formula	case	method	remark	result
amorphous InGaZnO_x (In/Ga/Zn molar ratio 2/1/3)	O atom (neighbours Zn at 1.94 Å (which has 4 O), In at 2.10 Å (6 O), In at 2.13 Å (6 O), In at 2.32 Å (6 O)), sample 1, generated by quenching, no defect introduced	HSE06 ΔSCF on r2SCAN geometries	not checked against measurements; a learned potential made the glass	ΔEB(O 1s) with respect to the pristine-film O average -0.30 eV
hydroxylated monoclinic ZrO2(-111), with 4.5 bridging OH per nm²	O atom (bonded to Ru, and to Zr of the surface; one of 2 alike) of intact adsorbed RuO4, coverage 0.75 per nm²	HSE06 ΔSCF on r2SCAN+rVV10 geometries	not checked against measurements; a bond of the surface opens; less sure, as electrons probably drifted into a level that the hole pulls down	O 1s CLS vs. Ru-bonded O in gas-phase RuO4 -3.94 eV
amorphous Al2O3 with an orthorhombic HfO2(100) overlayer	O atom (bonded to 2 Al at 1.67 to 1.68 Å with an angle of 159°; 2.4 Å into the amorphous Al2O3 from the interface) in a stack	HSE06 ΔSCF	atoms' shifts narrowly missed their lab check; one small model of the interface; the band offset between the layers probably has the wrong sign	O 1s core-level shift relative to the mean binding energy inside orthorhombic HfO2 -0.45 eV
bare hexagonal La2O3(0001)	surface O atom (bonded to H and 3 La; 0.4 Å above the adsorbate-free surface's top heavy atom) beside reacted acetic acid (split into C2H3O2 (on La) and H (on O)), coverage 0.83 per nm²	r2SCAN ΔSCF on r2SCAN+rVV10 geometries	its lab check passed, but had no case like this; the substrate's O line converged slowly; other products may be lower; a little less sure, as it converged slowly	O 1s core-level shift with respect to the substrate line 2.83 eV; relaxation contribution to the O 1s chemical shift with respect to the substrate peak 1.42 eV